With r²SCAN, we obtain for LaMnNiSi2 [No. 119] a permittivity at 633 nm (ε1) of 4.8 and a permittivity at 633 nm (ε2) of 17.
Calculations on CaPd2Ag10 [No. 69] with r²SCAN yield a permittivity at 633 nm (ε1) of -12 and a permittivity at 633 nm (ε2) of 7.8.
With r²SCAN, we obtain for Lu3Pd2Ga9 [Immm] a permittivity at 633 nm (ε1) of 0.05 and a permittivity at 633 nm (ε2) of 37.
With r²SCAN, we obtain for Hf6BP2 [P-62m] a permittivity at 633 nm (ε1) of 6.3 and a permittivity at 633 nm (ε2) of 32.
Calculations on La3Au4In2 [No. 12] with r²SCAN yield a permittivity at 633 nm (ε1) of -5.6 and a permittivity at 633 nm (ε2) of 15.
Calculations on Zr3ZnAl2 [No. 123] with r²SCAN yield a permittivity at 633 nm (ε1) of 0.39 and a permittivity at 633 nm (ε2) of 17.
With r2SCAN+rVV10, we obtain for tellurium [No. 58] a permittivity at 633 nm (ε1) of 0.23 and a permittivity at 633 nm (ε2) of 14.
Calculations on La3NiSn [P63/mmc] with r²SCAN yield a permittivity at 633 nm (ε1) of -2.6 and a permittivity at 633 nm (ε2) of 23.
Calculations on ordered Hf0.5Zr1.5Ag [No. 99] with r²SCAN yield a permittivity at 633 nm (ε1) of 1.3 and a permittivity at 633 nm (ε2) of 25.
With r²SCAN, we obtain for Ni3Ir [No. 65] a permittivity at 633 nm (ε1) of -13 and a permittivity at 633 nm (ε2) of 28.
Calculations on CaRh4In3 [P4/mmm] with r²SCAN yield a permittivity at 633 nm (ε1) of -0.81 and a permittivity at 633 nm (ε2) of 20.
Calculations on Tb3Ni6Al2 [No. 229] with r²SCAN yield a permittivity at 633 nm (ε1) of -16 and a permittivity at 633 nm (ε2) of 32.
Calculations on CaRuSb2 [No. 129] with r²SCAN yield a permittivity at 633 nm (ε1) of -5.7 and a permittivity at 633 nm (ε2) of 14.
With r²SCAN, we obtain for TiRhGe [No. 189] a permittivity at 633 nm (ε1) of 4.6 and a permittivity at 633 nm (ε2) of 23.
With r²SCAN, we obtain for YRu2GeSi [No. 107] a permittivity at 633 nm (ε1) of 6.0 and a permittivity at 633 nm (ε2) of 16.
Calculations on FeNi [No. 194] with r²SCAN yield a permittivity at 633 nm (ε1) of -6.1 and a permittivity at 633 nm (ε2) of 19.